First-principles data

According to DFT-r2SCAN, the (001) facet of BaZr4N6 (Cmcm) has a γ_surf of 1.33 J m-2.
According to r²SCAN+rVV10, the (0001) facet of ilmenite NaSbO3 (R-3) has an IP of 5.63 eV.